Computed values

Q: What does r2SCAN give for the D022 VAl₃ (100) surface in I4/mmm (d_slab = 3.8 Å)?
A: The DOS near E_F (about ±0.2 eV) is 1.060 states/eV per atom.

Q: What does HSE06 give for a freestanding sheet of Pt4 S7 Se1 (remark: doubtful)?
A: The ionization potential (IP) is 6.99 eV.

Q: What does PBE give for orthorhombic C1 Ge3 Si2 in Imm2?
A: The DOS near E_F (about ±0.2 eV) is 0.092 states/eV per atom.

Q: What does r²SCAN+D3(BJ)-ATM give for Mg2GeSiN4 in P21?
A: The theoretical band gap is 4.06 eV.